Simulation summary

Cs3Co2F10 in Pm was studied in r²SCAN+U, where its ρ equals 3.39 g/cm^3 and its signed distance to the hull of all other phases (positive above) equals 85 meV/atom.

monoclinic Cr2VMoO8 in Cm was studied in r²SCAN+U, where its magnetization M equals 0.58 μ_B/atom.

Within PBEsol+DMFT at 600 K, paramagnetic, tetragonal Ba3FeRuO7 in I4mm (double counting: following, kelvin: 600) is found to have a paramagnetic DMFT band gap of 0.0 eV, a largest long-lived local moment along one axis in paramagnetic DMFT of 4.4 μB and a maximum root-mean-square z component of the instantaneous local moment in DMFT of 4.43 μB.

Within r2SCAN, tetragonal Sm2SbN in P4/nmm (remark: 4f moments left out) is found to have a magnetization M of 0.00 μ_B/atom.

Within PBE, SmCrO3 in Pnma is found to have an enthalpy of formation of -2.75 eV per atom.

Li2PO2N in Cmc21 was studied in derived from r²SCAN and from AFQMC on cohesion (with the RPA's size correction), where its AFQMC cohesive energy density equals 0.518 eV/Å³.

Within PBE, hexagonal gadolinium oxide in P-3m1 is found to have a ρ of 8.33 g/cm^3, a signed distance to the hull of all other phases (positive above) of 51 meV/atom and an atomization energy per atom of 6.76 eV per atom. In experiments on Gd2O3 (phase not stated), the density is 7.407 g/cm³ (powder, 288 K, printed as relative density).

Within PBE, half-Heusler GdPdBi is found to have an enthalpy of formation of -0.94 eV per atom.

Within r2SCAN, cubic La4Pd5Bi4 in P-43m is found to have a ρ of 9.41 g/cm^3, a signed distance to the hull of all other phases (positive above) of 56 meV/atom, an atomization energy per atom of 4.47 eV per atom and a total density of states (TDOS) at EF of 0.11 per eV per atom.

monoclinic NaSr2RuO6 in P21/c was studied in PBE, where its ρ equals 4.77 g/cm^3, its signed distance to the hull of all other phases (positive above) equals -15 meV/atom, its atomization energy per atom equals 4.81 eV per atom and its total density of states (TDOS) at EF equals 0.58 per eV per atom.

Co3ZrTa2Te4 in P3m1 was studied in r²SCAN+rVV10, where its ρ equals 8.16 g/cm^3, its signed distance to the hull of all other phases (positive above) equals 51 meV/atom and its atomization energy per atom equals 5.23 eV per atom.

Within PBE, cubic Tm3GaN in Pm-3m (remark: 4f moments left out) is found to have a magnetization M of 0.00 μ_B/atom.

Within PBEsol, Ra2BaPoO6 in Fm-3m is found to have a magnetization M of 0.00 μ_B/atom.

rhombohedral AgAsO3 in R-3 was studied in r²SCANh, where its computed E_gap equals 1.98 eV.

Within PBE+U, Ni2MnF6 in P42/mnm is found to have a computed E_gap of 3.80 eV.

cubic Y3Mg13 in Im-3m was studied in PBE, where its shear modulus equals 16 GPa and its elastic modulus equals 43 GPa.

Within r2SCAN, CsNa2Sb in Pmmn is found to have a magnetization M of 0.00 μ_B/atom.

rhombohedral Mg4TiGe3O12 in R3 was studied in HSE06, where its volume equals 9.8 A^3/atom.

Ba2ZnWO6 in Fm-3m was studied in an optimally tuned hybrid with spin-orbit coupling, where its computed E_gap equals 4.91 eV.

Within a learned potential, on a structure that the potential relaxed and DFT didn't, tetragonal Rb9Mn2O2F9 in I4/mmm is found to have a V_MLIP (MLIP-relaxed geometry, not DFT-relaxed) of 20.89 A^3/atom, a MLIP formation energy (MLIP-relaxed structure, no DFT relaxation) of -2.656 eV per atom and a MLP-predicted formation energy with respect to competing phases for a structure relaxed by the MLP only, without DFT of 71 meV/atom.

CaSc2I6 in P312 was studied in r²SCAN+rVV10, where its computed E_gap equals 0.10 eV.

Within PBE, Zr2Ir6B in Fm-3m is found to have a volume of 14.8 A^3/atom.

LiTlHfSe3 in Cmcm was studied in HSE06, where its computed min. direct gap equals 1.98 eV.

Within r2SCAN, GdNi3IrB in C222 is found to have an enthalpy of formation of -0.52 eV per atom.